Tl3BS3 (No. 160) was studied in HSE06, where its calculated minimum direct band gap equals 1.50 eV. The (10-11) face of Zr2N2Se (No. 194) was studied in r2SCAN+rVV10 (remark: may be polar), where its E_surf equals 1.71 J/m2.